Simulation summary

AM05 predicts that ScNaTe2 [P-421m, tetragonal] (remark: without LO-TO splitting) has a maximum zone-center phonon frequency (no LO-TO splitting) of 256 cm-1.